DFT results

We ran PET-OMat-S+D3(BJ) (machine-learned potential) on LiTaI6 (space group C2/m) and found that its bulk modulus is 12 GPa.